First-principles data

Within r2SCAN+rVV10, In8Hg6PbTe20 [#82] is found to have a net spin moment of 0.0 Bohr magnetons per atom.
Within DFT (r2SCAN), CuTaO3 [C2/m] is found to have a weighted surface energy γ̄ (Wulff shape) of 0.77 J/m2, a dominant facet family's share of the equilibrium crystal shape (ECS) area of 35 %, a flatness of the equilibrium crystal habit of 1.01, an elongation of the equilibrium crystal shape of 1.12, an ECS sphericity of 0.91 and a formation energy ΔE_f for a 5 nm crystallite of -2.188 eV per atom.
lithium aluminum telluride [#115] was studied in hybrid DFT (HSE06), where its computed E_gap equals 2.4 eV.
Within DFT (r2SCAN), ZnIr2Ru3Si4 [#12] is found to have a net spin moment of 0.0 Bohr magnetons per atom.
Within DFT (r2SCAN), TaW6N8 [P63/mmc] is found to have a ρ_calc of 14.65 g/cc, a signed distance to the hull of all other phases (positive above) of 128 meV atom⁻¹, an atomization energy per atom of 6.77 eV per atom and a DOS(E_F) of 0.36 per eV per atom.
Within DFT (r2SCAN), the (010) surface of Li2CaMgAl2N4 [Pc] is found to have a γ_surf of 1.8 J/m2.
Within r2SCAN+D4, the LaSbSe4(114) surface [#11] is found to have a γ_surf of 0.4 J/m2.
Within DFT (r2SCAN), trititanium pentoxide [#12] is found to have a net spin moment of 0.0 Bohr magnetons per atom.
Within DFT (r2SCAN), Ba2NaKB12Se2 [#20] is found to have a ρ_calc of 3.83 g/cc, a signed distance to the hull of all other phases (positive above) of 29 meV atom⁻¹ and an atomization energy per atom of 5.39 eV per atom.
Ti4RbN5 [#166] was studied in DFT (r2SCAN), where its elastic shear modulus equals 120 GPa and its elastic modulus equals 300 GPa.
the SnAl7Cu24(110) surface [#221] was studied in DFT (r2SCAN), where its γ_surf equals 1.6 J/m2.
Within DFT (r2SCAN), CsHf12N15 [P-31m] is found to have a K_0 of 94 GPa.
PaYO4 [#166] was studied in DFT (r2SCAN), where its E_f equals -4.0 eV per atom.
Within DFT (r2SCAN), Co2ScSb [#225] is found to have a volume of 15 Å³ per atom.
the ReW3Hf2(02-21) surface [#166] was studied in DFT (r2SCAN), where its γ_surf equals 3.3 J/m2.
Within DFT (r2SCAN), Al5Mn8MgS [#139] is found to have a ρ_calc of 4.80 g/cc, a signed distance to the hull of all other phases (positive above) of 149 meV atom⁻¹, an atomization energy per atom of 3.53 eV per atom and a DOS(E_F) of 0.52 per eV per atom.